V_Pb (q = 0) in rock-salt PbPo (32-atom cell, Po-rich) was studied in DFT (PBEsol), where its ΔE_f equals 1.35 eV.

Within LAK, Si2As2O [Cmc2_1] is found to have a volume of 21.2 Å³/atom.

Within DFT (PBEsol), Ga_Ge in Ni2Ge [P6_3/mmc] (1 in 12) is found to have an energy of substitution of -0.22 eV.

Within mBEEF, Mo substituting for W in WRuB4 [P-6m2] (1 in 4) is found to have a mean density of states in a window of roughly ±0.4 eV centred on E_F of 0.297 states/eV per atom.

The (001) face of NiCu8 [I4/mmm] (7.1 Å film) was studied in r²SCAN+rVV10 (remark: doubtful), where its mean density of states in a window of roughly ±0.2 eV centred on E_F equals 0.360 states/eV per atom.

The (001) face of YWN3 [C2/c] (5.8 Å film) was studied in TM (remark: doubtful: it includes the strain energy of another functional's geometry), where its E_surf equals 1.43 J m-2.

Within PET-OMAD-S (machine-learned potential), the (110) surface of Sc5Ag4In [P4/mmm] (7.2 Å film) is found to have an E_surf of 1.16 J m-2.

Ca substituting for La (next to 6 La, 2 Mg and 6 Zn) in MgLa4Zn3 [Pmmm] (1 in 16) was studied in DFT (PBEsol), where its mean density of states in a window of roughly ±0.4 eV centred on E_F equals 0.943 states/eV per atom.

ScIn2AlO6 [R3] was studied in rev-vdW-DF2, where its computed largest gap near E_F equals 2.866 eV and its computed HOMO-LUMO gap equals 2.866 eV.

MnIrCl6 [C2] was studied in DFT-LDA, where its magnetic moment equals 0.50 Bohr magnetons per atom.

The (10-10) face of ScNi2Sb [P6_3/mmc] (7.2 Å film) was studied in DFT-LDA, where its mean density of states in a window of roughly ±0.2 eV centred on E_F equals 0.714 states/eV per atom.

La6SbBi5 [C2/m] was studied in r2SCAN meta-GGA, where its mean density of states in a window of roughly ±0.4 eV centred on E_F equals 0.131 states/eV per atom.